DFT results

GGA-PBEsol predicts that Al₃CuP₂Se₂ in P4̄m2 has a formation energy per atom of -0.6 eV/atom.
HSE gives BaBiFeLaO₆ in Cm a maximum spin magnetic moment on a single atom of 4.079 μ_B.